Simulation summary

Compound	Space group	Case	Functional	Remark	Result
GeSiC<sub>2</sub>	P3m1, #156	-1% equibiaxial strain in (0001)	GFN1-xTB (tight binding)	-	elastic strain energy 3.379 meV atom⁻¹; mean in-plane normal stress in the tension-positive convention -4.632 GPa
V<sub>4</sub>CuCaO<sub>12</sub>	P-1, #2	-1.5% equibiaxial strain in (001)	PET-OMat-S (machine-learned potential)	-	elastic strain energy 1.596 meV atom⁻¹; mean in-plane normal stress in the tension-positive convention -1.177 GPa
tantala	Cmmm, #65	-1% equibiaxial strain in (100)	PET-OMat-S+D3(BJ) (machine-learned potential)	-	elastic strain energy 4.227 meV atom⁻¹; mean in-plane normal stress in the tension-positive convention -4.872 GPa
Bi3SbTe6	Pm	+1.5% biaxial strain in the (001) plane	PBE+D3(BJ)	-	elastic strain energy 2.852 meV atom⁻¹; mean in-plane normal stress in the tension-positive convention 0.911 GPa
VTiNb<sub>2</sub>S<sub>8</sub>	Cm, #8	+3% equibiaxial strain in (001)	PET-OMat-S (machine-learned potential)	-	elastic strain energy 10.09 meV atom⁻¹; mean in-plane normal stress in the tension-positive convention 2.611 GPa
Cr3Ru3P2	Pm	-1% biaxial strain in the (010) plane	PET-MAD-S 1.6 (machine-learned potential)	-	elastic strain energy 3.844 meV atom⁻¹; mean in-plane normal stress in the tension-positive convention -4.893 GPa
LiHgP	F-43m	+3% biaxial strain in the (111) plane	LDA	-	elastic strain energy 12.76 meV atom⁻¹; mean in-plane normal stress in the tension-positive convention 3.641 GPa
Pt<sub>3</sub>TeSe<sub>5</sub>	P3m1, #156	+1.6% equibiaxial strain in (0001)	r2SCAN+D3(BJ)	-	elastic strain energy 5.762 meV atom⁻¹; mean in-plane normal stress in the tension-positive convention 2.609 GPa
WZrGe<sub>4</sub>	P2, #3	(001) biaxial strain, ε<sub>∥</sub> = +1.5%, ε<sub>⊥</sub> = 0	PET-MAD-S 1.6 (machine-learned potential)	-	elastic strain energy 7.624 meV atom⁻¹; mean in-plane normal stress in the tension-positive convention 4.757 GPa
NaGe<sub>5</sub>	P-42<sub>1</sub>m, #113	uniaxial strain ∥ [110]: +1%	r²SCAN	doubtful	elastic strain energy 0.805 meV atom⁻¹
thortveitite (scandium disilicate)	-	-1% equibiaxial strain in (001)	GGA-PBE	-	elastic strain energy 1.858 meV atom⁻¹; mean in-plane normal stress in the tension-positive convention -2.325 GPa
PbTiCl6	R3	+1% biaxial strain in the (0001) plane	rev-vdW-DF2	-	elastic strain energy 0.600 meV atom⁻¹; mean in-plane normal stress in the tension-positive convention 0.364 GPa
orthorhombic sodium fluoroborate	-	-1% equibiaxial strain in (001)	LDA	-	elastic strain energy 0.737 meV atom⁻¹; mean in-plane normal stress in the tension-positive convention -1.188 GPa
cubic BaSnO3	Pm-3m	-1% uniaxial strain along [001]	GGA-PBE	-	elastic strain energy 1.085 meV atom⁻¹; axial stress under uniaxial loading (tensile positive) -2.270 GPa
SnMg<sub>2</sub>GeO<sub>6</sub>	R3, #146	applied [1-100]–[0001] shear of +4.5%	rigid-ion Morse (force field)	-	elastic strain energy 3.811 meV atom⁻¹; shearing stress 2.503 GPa
CdZnSeTe	R3m	-0.8% biaxial strain in the (0001) plane	PET-MAD-S 1.6 (machine-learned potential)	-	elastic strain energy 1.048 meV atom⁻¹; mean in-plane normal stress in the tension-positive convention -0.740 GPa
Mo<sub>3</sub>TaSe<sub>8</sub>	P-6m2, #187	-1.6% equibiaxial strain in (0001)	PBE+D3(BJ)	-	elastic strain energy 7.439 meV atom⁻¹; mean in-plane normal stress in the tension-positive convention -3.643 GPa
LiInO2	R-3m	+1.5% uniaxial strain along [0001]	LAK	-	elastic strain energy 0.808 meV atom⁻¹; axial stress under uniaxial loading (tensile positive) 1.774 GPa
Li<sub>5</sub>NCl<sub>2</sub>	R-3m, #166	ε = +1.5% along [1-100], all other strain components zero	GGA-PBEsol	-	elastic strain energy 0.774 meV atom⁻¹; axial stress under uniaxial loading (tensile positive) 1.216 GPa
TcReB<sub>4</sub>	C2/m, #12	-1.5% equibiaxial strain in (001)	MACE-MPA-0 (machine-learned potential)	-	elastic strain energy 8.954 meV atom⁻¹; mean in-plane normal stress in the tension-positive convention -10.99 GPa
Ba<sub>3</sub>B<sub>6</sub>Ge<sub>2</sub>O<sub>16</sub>	P-1, #2	+2% equibiaxial strain in (001)	PET-OMAD-S (machine-learned potential)	-	elastic strain energy 4.385 meV atom⁻¹; mean in-plane normal stress in the tension-positive convention 2.805 GPa
Cd<sub>2</sub>AsI	P3m1, #156	applied [0001]–[1-100] shear of +3%	revPBE+D3	-	elastic strain energy 0.009 meV atom⁻¹; shearing stress -0.028 GPa
NbTaO<sub>5</sub>	Pm, #6	uniaxial strain ∥ [001]: +1%	MACE-MPA-0 (machine-learned potential)	doubtful	elastic strain energy 0.501 meV atom⁻¹; axial stress under uniaxial loading (tensile positive) 1.165 GPa
K2TaNbO6	P4/mmm	+2.4% shear strain between [100] and [001]	r2SCAN+rVV10	-	elastic strain energy 2.343 meV atom⁻¹; shearing stress 2.440 GPa